Calculated properties

crystal  symmetry  theory  shear modulus [GPa]  Young's modulus [GPa]  Poisson ratio  density [g/cm³]  hydrostatic bulk modulus [GPa]  universal anisotropy index
YRh2GaSi  P4/nmm  r²SCAN  44.1  121  0.37  7.70  156  0.63